DFT results

zirconium tantalum nitride Zr4TaN7 (#12) by HSE → volume per atom 12 Å^3/atom
Ba4ZrO6 (R-3c) by r2SCAN with independent particles and HSE06's gap, where absorption reaches 1 per μm → E(α = 1 μm⁻¹) 4.79 eV